First-principles data

We ran HSE06 on r²SCAN geometries on an O atom (bonded to 1 In, 1 Ga and 1 Zn; 3.93 Å from the defect) at an O vacancy holding one H (charge -1; as H on metal; the missing O was bonded to 3 In; nearest metals In at 1.9 Å, In at 2.0 Å, In at 2.2 Å, Zn at 3.0 Å and In at 3.1 Å) in InGaZnO₄ in the amorphous phase (remark: such values missed their lab check; a learned potential made the glass; it may ionize in a larger cell; metals trap two of the electrons, and in HSE06 such forms are almost never as stable as charge +1) and found that its ¹⁷O QCC (C_Q) is 4.02 MHz.